First-principles data

Q: What does PBEsol give for Ti_Al at the Σ5 (210)[001] STGB in L1₂ Al3Sc (one impurity atom per 1.12 nm²) (remark: not checked against measurements)?
A: The segregation energy from a substitutional site in bulk Al3Sc (negative if bound) (most stable site) is -0.52 eV.